DFT results

a dielectric-dependent hybrid + SOC run on β-Al0.25In0.5Ga1.25O3/β-Al1.25In0.25Ga0.5O3 on β-Ga2O3(010) (remark: this method failed a lab check: barrier for holes) finished: hole barrier from the first layer into the second = 0.250 eV
r²SCAN+rVV10 run on NiAl(110)/GdNbO4(110) interface, fit 3 finished: shortest distance across = 1.86 Å, interface dipole = 2.31 eV